Computed values

According to HSE06 with spin-orbit coupling where it matters, over all directions, TeO3 [P-31c] has a mean electron effective mass of 0.33 electron masses.